- hexagonal ScSeCl (P6₃mc): r2SCAN+D3(BJ) atomic volume 24.8 Å^3/atom